Simulation summary

| Formula | Case | Functional | Remark | Effective correlation energy U for defect charge q = +1 [eV] |
|---|---|---|---|---|
| C at an interstitial site near the interface between (11-20)-oriented 4H-SiC and its SiO2 overlayer | 1.3 Å into the amorphous SiO2 from interface 2, bonded to 1 C + 1 H + 1 O + 1 Si at charge +2, bonded to 1 O + 2 Si at charge -2 | HISS | one site in one model; the defect moves or rebonds away from this site; the same calculation in HSE06 missed its lab check | -1.02 |